DFT results

* CH₃CH₂CH₂CH₃ adsorbed on Al/Cu-terminated η2-CuAl (001) (b < c < a axis convention): rev-vdW-DF2 longest C–C bond in the adsorbed species 1.53 angstrom
* CH₃CH(CH₃)OH on EtCp-precovered Ir(111) (1.9 EtCp/nm²), lateral cell area: 1.61 nm²: rev-vdW-DF2 longest C–C bond in the adsorbed species 1.52 angstrom, intra-adsorbate C–O bond length 1.46 angstrom